SnCo3Ge2 in P6/mmm by r²SCAN+rVV10 -> ΔE$_{f}$ -0.10 eV atom⁻¹
AgSe$_{2}$Y in P2/m by rMS-RPBEl -> ΔE$_{f}$ -1.21 eV atom⁻¹
Sn4MgS5 in R-3m by TPSS (remark: doubtful: it includes the strain energy of another functional's geometry) -> ΔE$_{f}$ -0.65 eV atom⁻¹
S$_{3}$Se$_{3}$Sn$_{4}$ in P2/m by HSE06+D3(BJ) -> ΔE$_{f}$ -0.47 eV atom⁻¹